First-principles data

Crystal & Space group & Case & Functional & Remark & Result \\
\hline
a single Cr adatom on monolayer 1T-PtSe2 & - & - & rev-vdW-DF2 & the same calculation in r2SCAN+rVV10 missed its lab check on metal adatoms; a closer site of lower spin may have been missed & E$_{ad}$, free-atom reference (negative for exothermic adsorption) -1.792 eV \\
single C atom inserted into amorphous TaC & - & one simulation cell, preferred (lowest-energy) site, with Ta at 2.13, 2.15, 2.19, 2.20, 2.36 Å, ZPE neglected & PBEsol on rescaled r2SCAN geometries & not checked against measurements; the glass itself settled at a site, which makes this unsure; a cell of the glass isn't fully settled; a most stable site has a host atom moved to another place, and a lower one may have been missed; a learned potential made the glass & heat of solution per atom at the most favorable site, relative to diamond -0.91 eV \\
HfO$_2$ with an interfacial layer of SiO$_2$ on Si$_{0.75}$Ge$_{0.25}$(001) strained to match silicon & - & Hf atom (bonded to 6 O at 1.97 to 2.20 Å; 4.9 Å into the amorphous HfO2 from the SiO2/HfO2 interface nearest the channel's upper face) in a stack & HSE06 ΔSCF & atoms' shifts narrowly missed their lab check; one small model of the interface; the alloy is an ordered stand-in; a final state kept from drawing electrons into an empty level; the frozen core made Hf's shifts 21% too large in test molecules & core-level shift (CLS) of Hf 4f from its mean binding energy at interior sites of the amorphous HfO$_2$ 0.07 eV \\
4H-SiC & P63mc & C on Si's site next to interstitial C, 4H polytype, charge -1, spin 1/2, on the quasi-cubic site of Si, about Cs symmetry, nucleus: C with 1 C at 1.54 Å and 3 Si at 1.88 to 1.99 Å, 1.54 Å from the atom with the most spin & HSE06 & - & smallest-magnitude principal value of the ¹³C hyperfine tensor -16.1 MHz; intermediate-magnitude principal value of the ¹³C hyperfine tensor -21.7 MHz; largest-magnitude principal value of the ¹³C hyperfine tensor -24.0 MHz; core-polarization contribution to the ¹³C isotropic hyperfine coupling constant 0.63 MHz \\
tetragonal SrTiO$_3$ & - & Ag$_{\mathrm{Ti}}$ defect, charge -1, spin 1, about C1 symmetry, nucleus: Ti with 6 O at 1.84 to 2.06 Å, 3.9 Å from the atom with the most spin, mean of 3 alike & PBEsol on HSE06 geometries & not checked against measurements; some of the distortion may be the host's own & quadrupole coupling constant eQV_zz/h for titanium-47 -14.2 MHz \\
near-interfacial O_i defect in the Al$_2$O$_3$-on-4H-SiC(0001) structure & - & 0.5 Å into the amorphous Al2O3 from interface 2, the C face, (000-1), of 4H-SiC against Al2O3, bonded to 3 Al at charge 0, bonded to 4 Al at charge -2, Fermi level at the VBM of 4H-SiC, against O2 molecules & HSE06 & one site in one model; includes a wider rearrangement of the stack; the defect moves or rebonds away from this site; its depth differs with its charge; not checked against measurements & formation energy of the defect with charge q = -2 0.23 eV \\
substitutional W_Hf defect at the (100) 180° domain wall of Pca2_1 HfO$_2$ & - & opposite tetragonal pattern on the two sides of the wall, polar layers matched, in the +2 charge state, at (0, 0, 0) of the non-polar parent cell, 51 Å² wall area per defect & r2SCAN+rVV10 & - & shortest bond distance around W at the energetically preferred domain-wall site 1.81 Å; W Bader charge at the energetically favoured wall site 3.14 e; shortest bond length of W in the energetically favoured domain 1.83 Å; Q$_B$(W), lower-energy domain 3.15 e \\
clean As-terminated Si(001)-(2×1) & - & neutral Te atom on Si's site, 2.36 nm² surface cell & r2SCAN+rVV10 & this method missed its lab check; includes a rearrangement of the surface & ΔE$_{seg}$ (L9 → L3, sub-dimer-row site), <0 favourable -0.03 eV; E$_{seg}$(9→4), inter-row site, negative = favourable -0.23 eV \\
bare rutile SnO$_2$(110) & - & ordered monolayer of the phosphonic acid C6H7O3P (R-PO(OH)2 → RPO3H* + H*, R = phenyl, H* on a surface anion), grafting density 4.66 molecules/nm², 2 per simulation cell & optB88-vdW on rev-vdW-DF2 geometries & not checked against measurements; sensitive to the slab's thickness; not every molecule is bonded to the surface; protons moved, so the layer isn't quite the equation's product & average reaction energy per adsorbate (uncoated surface and gas as reference, negative = favourable) -3.01 eV \\
baddeleyite-type HfO$_2$ & - & Ti$_{\mathrm{Hf}}$–N$_{\mathrm{i}}$, μ$_{tot}$(q = +1) = 0 μB, μ$_{tot}$(q = 0) = 1 μB, q = 0 in a metastable atomic configuration & HISS & one charge is never the lowest (negative U); such values missed their lab check & E(q = +1, R$_{eq}$ of q = 0) − E(q = +1, R$_{eq}$ of q = +1) 1.04 eV; Huang–Rhys factor S for relaxation in charge state +1 from the geometry of charge state 0 20; effective phonon energy ħΩ in charge state +1, along the +1/0 configuration coordinate 46 meV; E(q = 0, R$_{eq}$ of q = +1) − E(q = 0, R$_{eq}$ of q = 0) 1.06 eV; Huang–Rhys factor S for relaxation in charge state 0 from the geometry of charge state +1 21; effective phonon energy ħΩ in charge state 0, along the +1/0 configuration coordinate 45 meV \\
•In≡P2O dangling bond with an added F, near the HfO$_2$/InP(001) interface with In termination & - & in InP, 1.0 Å from the lower cation-terminated InP(001)/HfO$_2$ interface (no. 2) & TASK & one site in one model; shallow levels aren't counted; a lower structure may be missing; the passivant doesn't stay bonded at the defect; the defect moves or rebonds away from this site; its depth differs with its charge & equilibrium charge state with E$_F$ = E$_{VBM}$ of InP 2 e; q(E$_F$ = E$_{CBM}$), InP 0.00 e \\
short-circuited NiSi$_2$(001)/HfO$_2$(001)/NiSi$_2$(001) capacitor with a ferroelectric Pca2_1 film and Ni-terminated electrodes & - & idealized single-domain stack with sharp interfaces, film of 8 cation planes, its in-plane lattice imposed on NiSi$_2$ (CaF2 prototype), polarization taken as the change from cubic fluorite & PBEsol on r2SCAN+rVV10 geometries & the same calculation in r2SCAN+rVV10 missed its lab check; the electrode is strained by up to 6.7%; includes any change in the interface's bonding & change in electron barrier height on polarisation reversal (pointing away from the electrode minus towards it) -0.50 eV \\
NH$_2$- and NH-covered beta-phase Si$_3$N$_4$(10$\bar{1}$0) (4.5 and 4.5 per nm², respectively) & - & C atom (bonded to 2 H, C and Zn; one of 2 alike) of intact adsorbed ZnEt2, adsorbed at an areal density of 0.76/nm² & r2SCAN+rVV10 & - & interatomic distance between bonded C and H atoms 1.10 Å; r(C-C) 1.53 Å; interatomic distance between bonded C and Zn atoms 1.98 Å; z coordinate relative to the highest non-hydrogen atom of the slab without adsorbate 1.0 Å \\
amorphous In-Ga-Zn oxide (In:Ga:Zn = 2:1:1) & - & O atom (bonded to 2 In and 2 Zn; to 2 In, 1 Ga and 1 Zn without the defect; 2.41 Å from the defect) at interstitial H (charge +1; as a hydroxyl; nearest metals Zn at 2.5 Å, In at 2.6 Å, Zn at 2.7 Å, Ga at 2.9 Å and Zn at 2.9 Å) & r2SCAN & not checked against measurements; a learned potential made the glass; includes a lasting rearrangement of the glass; without the cell's charged background, about 0.2 eV higher per unit of positive charge; with the core hole its sign may differ & initial-state O 1s core-level binding energy shift relative to the O average in the defect-free film -0.23 eV; defect-induced initial-state shift in the O 1s binding energy of the same atom -0.03 eV \\
the gas-phase protolysis SiH2Cl2 + CH3C(O)OH → SiH2ClOC(CH3)(O) + HCl & - & - & PBE0-D3(BJ)//ωB97X-D3(BJ) & the same calculation in ωB97M-V missed its lab check on activation energies & activation enthalpy at 298 K relative to the separated reactants on the singlet surface 41.6 kJ mol⁻¹ \\
amorphous oxide with a metal composition of In:Ga:Zn = 10:1:1 & - & O atom (bonded to 3 In; 3.62 Å from the defect) at interstitial H (charge -1; as a hydroxyl; nearest metals In at 2.5 Å, In at 2.7 Å, In at 2.8 Å, Ga at 2.8 Å and Ga at 2.9 Å) & HSE06 on r2SCAN geometries & such values missed their lab check; a learned potential made the glass; it may ionize in a larger cell; metals trap two of the electrons, and in HSE06 such forms are almost never as stable as charge +1 & ¹⁷O quadrupolar coupling constant C_Q 6.06 MHz \\
amorphous oxide with a metal composition of In:Ga:Zn = 2:3:1 & - & O atom (of a hydroxyl; neighbours Ga at 1.90 Å (which has 5 O), In at 2.09 Å (6 O); H at 0.983 Å; 0.98 Å from the defect) at interstitial H (charge +1; as a hydroxyl; nearest metals Ga at 2.5 Å, Ga at 2.6 Å, Ga at 2.6 Å, Zn at 2.7 Å and In at 2.8 Å) & LAK with a full core hole on r2SCAN geometries & such values missed their lab check; a learned potential made the glass & O K-edge NEXAFS onset shift referenced to the same atom without the defect 2.41 eV; defect-induced shift of the same atom's O K-edge absorption centroid 1.38 eV \\
a shorted capacitor of polar (Pca21) HfO2 (001) between Mo(110) electrodes & - & 8 cation planes thick, bcc Mo strained to fit the film, abrupt single-domain model, polarization counted from cubic fluorite, with 1/2 O removed and 1/2 N added for each outermost cation at its top interface, polarized away from the top interface, at the interface that the polarization points away from & r2SCAN+rVV10 & not checked against measurements & area-normalised count of contacts from film hafnium to electrode molybdenum 28.0 per nm²; shortest contact distance between film Hf and electrode Mo atoms 2.92 Å; mean contact distance d(Hf_film–Mo_electrode) 3.43 Å \\
one Zn adatom at the A step of Pd(111), the step with a square microfacet & - & - & transition-state theory on RPBE with PBEsol's prefactor & the same calculation in r2SCAN+rVV10 missed its lab check on barriers; the slab's magnetism may be an artefact & Γ$_{edge}$ per path for hops along the step foot at 25 °C 1.2e+06 s⁻¹; Γ$_{edge}$ per path for hops along the step foot at 100 °C 2.5e+07 s⁻¹; Γ$_{edge}$ per path for hops along the step foot at 250 °C 7.9e+08 s⁻¹; Γ$_{edge}$ per path for hops along the step foot at 400 °C 5.4e+09 s⁻¹ \\
MgO & Fm-3m & Cu on Mg's site, net spin 2 μB at charge +1 and 1 μB at charge 0 & HSE06 & such values missed their lab check & E(q = +1, R$_{eq}$ of q = 0) − E(q = +1, R$_{eq}$ of q = +1) 1.12 eV; Huang–Rhys factor S for relaxation in charge state +1 from the geometry of charge state 0 16; effective phonon energy ħΩ in charge state +1, along the +1/0 configuration coordinate 60 meV; E(q = 0, R$_{eq}$ of q = +1) − E(q = 0, R$_{eq}$ of q = 0) 1.24 eV; Huang–Rhys factor S for relaxation in charge state 0 from the geometry of charge state +1 18; effective phonon energy ħΩ in charge state 0, along the +1/0 configuration coordinate 64 meV \\
ScF$_3$(100) at its fivefold site & - & ligand transfer F* + SiHCl(CH3)2 → Cl* + SiHF(CH3)2, which hands Cl to a top Sc atom (originally bonded to 5 F), 1.62 nm² surface cell & transition-state theory on ωB97M-V//r2SCAN+rVV10 & r2SCAN+rVV10 missed its lab check on barriers; a lower path may exist & base-10 logarithm of the forward rate per unoccupied site in s⁻¹, from the gas at 1 Torr, 150 °C 3.2; base-10 logarithm of the forward rate per unoccupied site in s⁻¹, from the gas at 1 Torr, 250 °C 2.5; base-10 logarithm of the forward rate per unoccupied site in s⁻¹, from the gas at 1 Torr, 350 °C 2.0; log10(k/s⁻¹) from the adsorbed state at 150 °C 4.3; log10(k/s⁻¹) from the adsorbed state at 250 °C 5.8; log10(k/s⁻¹) from the adsorbed state at 350 °C 6.7 \\
amorphous In2O3 & - & reaction In-O + H2 → In-H + H-O of one molecule with one In-O bond, at one 2.23 Å bond picked as typical, with the attacked In bonded to 6 O, and the leaving O to 4 In at angles of 101°, 103° and 114° to the bond, in the product & r2SCAN+rVV10 & a learned potential made the glass; other bonds change too; reducing the cations instead may be far more favourable & distance between the attacked In and the leaving O 3.50 Å; d(In–H) between the attacked atom and the attacking atom from the molecule 1.80 Å; attacking hydrogen–transferred hydrogen separation 1.21 Å; internuclear distance r from the migrating H to the leaving-group O 1.01 Å \\
wurtzite ZnO doped with 8.33% Be on the cation sites & - & (0001) layer under equibiaxial strain of +1%, one Zn$_{44}$Be$_4$O$_{48}$ special quasi-random cell, domain-wall-free polarity inversion through the h-BN-like layered structure & HSE06 on r2SCAN+rVV10 geometries & - & calculated E$_g$ (at the transition state) 3.02 eV \\
Cl-modified Mo(110) (4.8 Cl nm⁻² added to the bare surface) & - & recoil ejection of Mo from the surface, single MD trajectory, 9.989 eV outward normal recoil of Mo (10 Mo-Mo, 2 Mo-Cl surface bonds, depth 1.82 Å below the top atom), cell area 0.84 nm², 0 K & r2SCAN molecular dynamics & - & change in potential energy ΔU at t = 143.76 fs 8.01 eV; change in potential energy ΔU at t = 192.88 fs 8.07 eV; change in potential energy ΔU at t = 255.4 fs 8.48 eV \\